Computed values

Crystal, Symmetry, Case, Method, Remark, ΔE_f [eV]
In4GaAs2Sb3, I-4m2, "In_Sb^{0} (site 1 of 2), relative to the pure elements, supercell of 30 atoms", DFT (PBEsol), -, 1.28
CaIn2TiO6, R3, "neutral In-on-Ca antisite, 40-atom cell, from the pure elements", HSE06 hybrid DFT, doubtful: it includes the strain energy of another functional's geometry, 4.84
InGa4AlSb6, Pm, "In_Ga^{0} (site 1 of 4), relative to the pure elements, supercell of 24 atoms", DFT (PBEsol), -, 0.17
TlCuHfSe3, Cmcm, "neutral Tl vacancy, 36-atom cell, from the pure elements", DFT (PBEsol), -, 0.79
Zr2Rh2In, P4/mbm, "neutral In-on-Rh antisite, 30-atom cell, from the pure elements", PET-OMAD-S (machine-learned potential), -, 1.28
V3Pd2, I4/mmm, "v_V^{0} (13-fold site), V-rich case, periodic cell with 25 atoms", DFT (PBEsol), -, 2.43
NbVFe2, P4/mmm, "v_V^{0}, relative to the pure elements, supercell of 32 atoms", r²SCAN+rVV10, doubtful: it includes the strain energy of another functional's geometry, 3.13
Ta5MoN6, P-6, "Mo_Ta^{0} (site 3 of 4), relative to the pure elements, supercell of 36 atoms", SCAN+rVV10, doubtful: it includes the strain energy of another functional's geometry, 2.34
Ir3Ge, I4/mcm, "neutral Ir vacancy (13-fold site), 32-atom cell, Ir-rich", BLYP, doubtful: it includes the strain energy of another functional's geometry, 0.02
Cd5HgSe4Te2, Cm, "V_Se^{0} (site 1 of 4), relative to the pure elements, supercell of 36 atoms", PET-OMAD-S (machine-learned potential), -, 2.45
Zr4GeSi, P4/mcc, "neutral Ge-on-Si antisite, 24-atom cell, from the pure elements", DFT (PBEsol), -, 0.12
Y4AlCl5, P-1, "neutral Cl vacancy (site 3 of 3), 30-atom cell, from the pure elements", DFT (PBEsol), -, 4.28
TaNb2W4Mo, Pmmm, "V_Mo^{0}, relative to the pure elements, supercell of 32 atoms", DFT (PBEsol), -, 3.77
Ca2MnSnSe4, P2/m, "V_Mn^{0}, relative to the pure elements, supercell of 32 atoms", r²SCAN+rVV10, -, 2.16
BaSe2O5 (barium pyroselenite), C2/c, "Cu_i^{0}, relative to the pure elements, supercell of 32 atoms", MACE-MPA-0 (machine-learned potential), doubtful: it includes the strain energy of another functional's geometry, 1.48
Zn3Al2Te6, R3, "V_Te^{0} (site 3 of 4), relative to the pure elements, supercell of 33 atoms", HSE06 hybrid DFT, doubtful: it includes the strain energy of another functional's geometry, 2.75
Cd3Hg3SeTe5, Pmm2, "Se_Hg^{0} (site 2 of 3), relative to the pure elements, supercell of 24 atoms", DFT (PBEsol), -, 1.44
TiNbCo6, Fm-3m, "H_i^{0}, relative to the pure elements, supercell of 32 atoms", HSE06 hybrid DFT, doubtful: it includes the strain energy of another functional's geometry, -0.32
SrAg3Ga9, P-1, "V_Ga^{0} (5-fold site), relative to the pure elements, supercell of 26 atoms", PET-OMat-S (machine-learned potential), doubtful: a label or description may not fit the structure that was computed, 0.36
ordered AlAs0.2Sb0.8, I-4, "Al_Sb^{0}, relative to the pure elements, supercell of 40 atoms", r2SCAN meta-GGA, doubtful, 2.95
Cr3GaHfSe8, R3m, "H_i^{0}, relative to the pure elements, supercell of 26 atoms", PET-OMat-S (machine-learned potential), -, 0.66
Ba4Ag2O, P21/m, "V_Ag^{0} (site 1 of 2), relative to the pure elements, supercell of 28 atoms", DFT (PBEsol), -, 0.38
La2MnAu3Ge4, P-4m2, "Ge_Au^{0} (4-fold site), relative to the pure elements, supercell of 30 atoms", TM, doubtful: it includes the strain energy of another functional's geometry, 1.00
ScZnIn2, Cmcm, "V_Zn^{0}, relative to the pure elements, supercell of 32 atoms", HSE06 hybrid DFT, doubtful: it includes the strain energy of another functional's geometry, 0.76
In6GaP4As3, Cm, "Li_i^{0}, relative to the pure elements, supercell of 28 atoms", DFT (PBEsol), doubtful: it relaxed to a cell whose proportions differ from the given one's by over 8%, -0.09
CuGe, P63/mmc, "V_Ge^{0}, Ge-rich case, periodic cell with 32 atoms", DFT-LDA, doubtful: it includes the strain energy of another functional's geometry, 1.45
In5Se8, I-4m2, "V_Se^{0} (3-fold site), Se-rich case, periodic cell with 26 atoms", HSE06 hybrid DFT, doubtful: it includes the strain energy of another functional's geometry, -1.16
Ga6N5Sb, Pm, "V_N^{0} (site 3 of 5), relative to the pure elements, supercell of 24 atoms", DFT (PBEsol), -, 0.49
MgCd5S2Te4, Cm, "Mg_i^{0}, relative to the pure elements, supercell of 24 atoms", PET-OMat-S+D3(BJ) (machine-learned potential), -, 0.48
Lu5Rh3, P63/mcm, "Rh_Lu^{0} (8-fold site), Rh-rich case, periodic cell with 32 atoms", MACE-MPA-0 (machine-learned potential), -, -0.80
Ta2TiSi3C6, P3m1, "Ti_Ta^{0} (site 1 of 2), relative to the pure elements, supercell of 36 atoms", SG4, doubtful: it includes the strain energy of another functional's geometry, -0.49
VNbW2O10, P4mm, "v_O^{0} (next to 1 V and 1 W), relative to the pure elements, supercell of 28 atoms", optPBE-vdW, doubtful: it includes the strain energy of another functional's geometry, 4.10